CsHF (C2/m), oxygen-on-fluorine substitution (OF), 1/8 substitution
functional: PBEsol+D3
total spin magnetic moment of the cell: 1 Bohr magnetons
maximum local spin moment: 0.161 Bohr magnetons

PbPoMnO6 (P312), neutral oxygen vacancy defect (VO), simulation box of 27 atoms
functional: TM
total spin magnetic moment of the cell: 7 Bohr magnetons
maximum local spin moment: 2.623 Bohr magnetons

CsAuF4 (cesium tetrafluoroaurate) (C2/m), cobalt-on-gold substitution (CoAu) (site 2 of 2), 1/4 substitution
functional: r²SCAN
total spin magnetic moment of the cell: 4 Bohr magnetons
maximum local spin moment: 3.094 Bohr magnetons

antifluorite dimagnesium carbide, germanium-on-magnesium substitution (GeMg), 1/32 substitution
functional: r²SCAN
remark: doubtful: the moment doesn't fit the electron count, so bands are partly filled on this k-mesh
total spin magnetic moment of the cell: 0.963 Bohr magnetons
maximum local spin moment: 0.010 Bohr magnetons

AuLa2LiO2Se2 (P-4m2), neutral selenium antisite on the gold site (SeAu), simulation box of 32 atoms
functional: WC
total spin magnetic moment of the cell: 1 Bohr magnetons
maximum local spin moment: 0.319 Bohr magnetons

powellite (calcium molybdate), lutetium-on-calcium substitution (LuCa), 25% Lu doping
functional: optPBE-vdW
total spin magnetic moment of the cell: 0.999 Bohr magnetons
maximum local spin moment: 0.299 Bohr magnetons

Sn2NiY6 (P-62m), neutral nickel antisite on the tin site (NiSn), simulation box of 27 atoms
functional: PBEsol
remark: doubtful
total spin magnetic moment of the cell: 1.95 Bohr magnetons

ZrBaGeO5 (C2/c), bismuth-on-germanium substitution (BiGe), 1/4 substitution
functional: rev-vdW-DF2
total spin magnetic moment of the cell: 0.999 Bohr magnetons
maximum local spin moment: 0.194 Bohr magnetons